DFT results

Crystal & Symmetry & Method & Reflectance dip wavelength [nm] & Reflectance at the dip minimum [%] \\
\hline
KCd2Zn2P3 & R-3m & r²SCAN & 620 & 31 \\
monoclinic Au$_{3}$Nb$_{2}$Pd$_{4}$ & C2/m & r²SCAN & 520 & 52 \\
cubic AsNiRu & F$\bar{4}$3m & r²SCAN & 390 & 39 \\
cubic Ga$_{16}$Pt$_{7}$Zr$_{6}$ & Fm$\bar{3}$m & r²SCAN & 540 & 48 \\
cubic FeRhTaZn & F$\bar{4}$3m & r²SCAN & 510 & 47 \\
orthorhombic GaZn$_{5}$ & Amm2 & r²SCAN & 700 & 72 \\
orthorhombic Al$_{2}$Au$_{3}$Cu$_{3}$ & Immm & r²SCAN & 440 & 46 \\
orthorhombic Ca$_{4}$Ga$_{3}$Ir & Pmm2 & r²SCAN & 450 & 44 \\